First-principles data

Within r2SCAN, Sr2Cu3O5 (space group Cmmm) (-2% biaxial strain in the (010) plane) is found to have a N(E) within ~0.2 eV of EF of 0.298 states/eV per atom, an E_strained − E_unstrained of 5.850 meV per atom and an average in-plane stress (tensile positive) of -3.643 GPa.